DFT (PBEsol) gives Rb2SrOsO6 [Fm-3m] a compression modulus of 79 GPa. PET-OMAD-S (machine-learned potential) gives ordered In0.4Ga0.6P0.8Sb0.2 [Cm] a compression modulus of 65 GPa. BEEF-vdW gives MnTe2 [P-3m1] a compression modulus of 27 GPa. In the lab, MnTe2 (pyrite, Pa-3) shows a bulk modulus of 32.4 GPa. PET-OMat-S (machine-learned potential) predicts that AgLiIn2Se4 [I-4] has a compression modulus of 36 GPa. PET-MAD-S 1.6 (machine-learned potential) predicts that ZnN6 [C2] has a compression modulus of 19 GPa. DFT (PBEsol) predicts that BaScAgSe3 [Cmcm] has a compression modulus of 53 GPa. PET-OMAD-S (machine-learned potential) gives ordered AlP0.5As0.5 [P21/m] a compression modulus of 67 GPa. SevenNet-l3i5 (machine-learned potential) predicts that RbCsZnO2 [I4mm] has a compression modulus of 20 GPa. r2SCAN meta-GGA gives LaNiB2 [Amm2] a compression modulus of 118 GPa. DFT (PBEsol) predicts that Cs4AuI2Cl [P2/m] has a compression modulus of 11 GPa. PET-OMat-S (machine-learned potential) gives Li2RbPS4 [I-42m] a compression modulus of 28 GPa. DFT (PBEsol) gives ordered Na2AuP0.5As0.5 [Amm2] a compression modulus of 35 GPa. MACE-MPA-0 (machine-learned potential) predicts that KLaO2 [P63/mmc] has a compression modulus of 63 GPa. MACE-MPA-0 (machine-learned potential) predicts that Ti3Cu4Si2 [P-62m] has a compression modulus of 140 GPa. PET-OMAD-S+D3(BJ) (machine-learned potential) predicts that ordered CaSe0.8Te0.2 [I4/m] has a compression modulus of 52 GPa. MACE-MPA-0 (machine-learned potential) predicts that ordered SrAg3Al1.5Ga0.5 [P-6m2] has a compression modulus of 54 GPa. PET-OMat-S (machine-learned potential) predicts that Sc4Al3 [P6/mmm] has a compression modulus of 65 GPa. HSE06+D3(BJ) predicts that AsSe3S2F [P1] has a compression modulus of 16 GPa. SevenNet-l3i5 (machine-learned potential) gives LuSc3N2O3 [Cm] a compression modulus of 127 GPa. HSE06 hybrid DFT gives In4N2AsSb [Pmm2] a compression modulus of 80 GPa. DFT (PBEsol) predicts that Mg2ZnCd3Se2Te4 [C2] has a compression modulus of 44 GPa. SevenNet-l3i5 (machine-learned potential) predicts that MnFeInGa [Pmmm] (remark: doubtful: it relaxed to a cell whose proportions differ from the given one's by over 8%) has a compression modulus of 85 GPa. HSE06 hybrid DFT predicts that Ta2Ni3Rh [R-3m] has a compression modulus of 247 GPa. rVV10 gives WTi2S2Se4 [Cm] a compression modulus of 47 GPa. MACE-MPA-0+D3(BJ) (machine-learned potential) gives NaSbO2 [C2/c] (remark: doubtful: it relaxed to a cell whose proportions differ from the given one's by over 8%) a compression modulus of 50 GPa. PET-MAD-S 1.6 (machine-learned potential) predicts that ordered Hg0.6Zn0.4Se [Imm2] has a compression modulus of 52 GPa. DFT (PBEsol) gives RbNaTeCl6 [P312] a compression modulus of 11 GPa. DFT (PBEsol) gives ordered Sc0.2In0.8N [I4/m] a compression modulus of 184 GPa. DFT (PBEsol) gives VNb2 [I4/mmm] a compression modulus of 183 GPa. MACE-MPA-0 (machine-learned potential) gives Sr2ZnPAs [P21/m] a compression modulus of 35 GPa. PET-MAD-S 1.6 (machine-learned potential) gives RbSr2O6At [R-3] a compression modulus of 47 GPa. MACE-MPA-0 (machine-learned potential) predicts that Co3Zn [P4/mmm] has a compression modulus of 170 GPa.